Cu3GeN (Pm-3m) by DFT-PBEsol -> bulk modulus B_0 144 GPa
InAlS3 (Cmc21) by DFT (LDA) -> bulk modulus B_0 42 GPa
HfWC (P31m) by DFT-PBEsol -> bulk modulus B_0 262 GPa
HfAuCuZn (F-43m) by WC -> bulk modulus B_0 165 GPa
Mn2VAl3 (P4/mmm) by DFT-r2SCAN -> bulk modulus B_0 133 GPa
Zr2VIn (P4/mmm) by DFT-HSE06 -> bulk modulus B_0 112 GPa
ZrNbGaC (P-6m2) by DFT-PBEsol -> bulk modulus B_0 166 GPa
PdPt2In3 (P-3m1) by DFT-PBEsol -> bulk modulus B_0 143 GPa
Zn3TeN4 (I-42m) by PET-OMat-S (machine-learned potential) -> bulk modulus B_0 129 GPa
Sc2CuGa3 (P3m1) by DFT-PBEsol -> bulk modulus B_0 96 GPa
VPd2Pt (P4/mmm) by SevenNet-l3i5 (machine-learned potential) -> bulk modulus B_0 197 GPa
CdHg2Zn2Se5 (I-4m2) by DFT-PBEsol -> bulk modulus B_0 56 GPa
Sc3InO (Pmmm) by DFT-PBEsol -> bulk modulus B_0 96 GPa
VAu (Pmma) by DFT-PBEsol -> bulk modulus B_0 203 GPa
BaAs (P-6m2) by DFT-PBEsol -> bulk modulus B_0 35 GPa
OsRuAs4 (P2/m) by PET-MAD-S 1.6 (machine-learned potential) -> bulk modulus B_0 153 GPa
Ta8ZrNb (P-1) by MACE-MPA-0 (machine-learned potential) -> bulk modulus B_0 167 GPa
Cd2AlBiO6 (R3) by MACE-MPA-0 (machine-learned potential) -> bulk modulus B_0 127 GPa
BaMg2S3 (Immm) by DFT-PBEsol -> bulk modulus B_0 59 GPa
thortveitite-type scandium disilicate by PET-OMAD-S (machine-learned potential) -> bulk modulus B_0 164 GPa
LiAgAl2Se4 (I-4) by HSEsol -> bulk modulus B_0 51 GPa
Al2PAs (P2_1/m) by PET-OMAD-S (machine-learned potential) -> bulk modulus B_0 67 GPa
LuSb2O4Cl (P4/mmm) by DFT-PBEsol -> bulk modulus B_0 89 GPa
BSiPN4 (R3) by PET-MAD-S 1.6+D3(BJ) (machine-learned potential) -> bulk modulus B_0 212 GPa